Simulation summary

clean (100)-oriented TiN surface, surface Ti atom (bonded to 5 N, and to Cl of the adsorbate; level with the adsorbate-free surface's top heavy atom; one of 5 alike) beside reacted WCl6 (split into Cl4W (on N and Ti) and 2 × Cl (on Ti)), areal coverage of 0.86 per square nanometer | r²SCAN ΔSCF on r²SCAN+rVV10 geometries (remark: its lab check passed, but had no case like this; its calibration, in a metal, may not carry over; other products may be lower) | E_B(Ti 2p3/2) (E_F = 0, calibrated to one experimental line) 455.01 eV
hydroxylated (001) surface of anatase TiO2 with 4.7 terminal OH groups per nm², Ti atom (in C3H8O2Ti; bonded to 2 O, and to 2 O of the surface) of the adsorbed product of the step (O)2Ti(OiPr)2* + H2O → (O)2Ti(OH)(OiPr)* + iPrOH (earlier: Ti(OiPr)4 binds at O-H and loses OiPr as iPrOH, then the grafted group loses OiPr as iPrOH to another O-H), areal coverage of 0.78 per square nanometer | PBEsol ΔSCF on r²SCAN+rVV10 geometries (remark: its lab check passed, but had no case like this; the real surface's full reconstruction is left out; its calibration, in a metal, may not carry over; the product may have lower forms; less sure for a transition metal in a compound) | BE(Ti 2p3/2) relative to E_vac of the surface prior to adsorption (single-line experimental calibration) 462.41 eV
bare C54-TiSi2(001), surface Ti atom (bonded to 8 Si, and to O of the adsorbate; 0.1 Å above the adsorbate-free surface's top heavy atom; one of 2 alike) beside intact adsorbed Si(OEt)4, coverage 0.64 per nm² | r²SCAN ΔSCF on r²SCAN+rVV10 geometries (remark: its lab check passed, but had no case like this; the thin slab distorts; the surface is metastable, as it has a lower form; its calibration, in a metal, may not carry over) | E_B(Ti 2p3/2) (E_F = 0, calibrated to one experimental line) 454.20 eV
(001)-oriented monoclinic HfO2 after surface hydroxylation (7.6 × 10¹⁴ OH/cm² in bridging sites), Ti atom (in C9H21O3Ti; bonded to 3 O, and to 3 O of the surface) of the adsorbed product of the step O-H* + Ti(OiPr)4 → O-Ti(OiPr)3* + iPrOH, areal coverage of 0.95 per square nanometer | PBEsol ΔSCF on r²SCAN+rVV10 geometries (remark: its lab check passed, but had no case like this; its calibration, in a metal, may not carry over; the product may have lower forms; less sure for a transition metal in a compound) | BE(Ti 2p3/2) relative to E_vac of the surface prior to adsorption (single-line experimental calibration) 462.19 eV
pristine ruthenium (0001) substrate, Ti atom (bonded to 4 I, and to Ru of the surface) of intact adsorbed TiI4, areal coverage of 0.99 per square nanometer | RPBE ΔSCF on r²SCAN+rVV10 geometries (remark: its lab check passed, but had no case like this; partly dissociated, with a bond stretched by over 18%; its calibration, in a metal, may not carry over; at best metastable, as a reacted form is lower; less sure for a transition metal in a compound) | E_B(Ti 2p3/2) (E_F = 0, calibrated to one experimental line) 454.26 eV